First-principles data

Au2In3Sb in R3m, -2.25% (0001) biaxial strain by WC => mean density of states in a window of roughly ±0.2 eV centred on E_F 0.377 states/eV per atom
1T-RhTe2 in P-3m1 by r2SCAN => mean density of states in a window of roughly ±0.2 eV centred on E_F 0.523 states/eV per atom, average Fermi velocity 6.132 10⁵ m/s
gray antimony (Sb), under uniaxial strain of +0.75% in the [0001] direction by PBE (remark: doubtful: the k-mesh, or the interpolation on it, may be too coarse) => mean density of states in a window of roughly ±0.2 eV centred on E_F 0.067 states/eV per atom
W2MoSi6 in C2/m by LAK (remark: doubtful) => mean density of states in a window of roughly ±0.2 eV centred on E_F 0.064 states/eV per atom
PdPtSi2 in Pmc21, with the lattice vectors of PdNiSi2 by PBE => mean density of states in a window of roughly ±0.2 eV centred on E_F 0.230 states/eV per atom
CSi4Sn3 in Pm, at 1 GPa by r²SCAN+rVV10 (remark: doubtful: the k-mesh, or the interpolation on it, may be too coarse) => mean density of states in a window of roughly ±0.2 eV centred on E_F 0.186 states/eV per atom
Co2MnPb2Ru in P-3m1, under uniaxial strain of -0.75% in the [1-100] direction by PBE => mean density of states in a window of roughly ±0.2 eV centred on E_F 0.578 states/eV per atom, DOS spin polarization near E_F 16.44 %, maximum local spin moment 3.449 Bohr magnetons, strain energy per atom 0.371 meV per atom, uniaxial stress σ (positive in tension) -0.933 GPa
LaIr3Si2 in P6/mmm by optB88-vdW => mean density of states in a window of roughly ±0.2 eV centred on E_F 0.319 states/eV per atom